Calculated properties

With ωB97M-V/SMD//B3LYP-D4 with no outer waters, we obtain for ZrCl₆²⁻ (aq) (octahedral structure, 2S + 1 = 1) a bond order between zirconium and chlorine from Wiberg analysis of 0.71.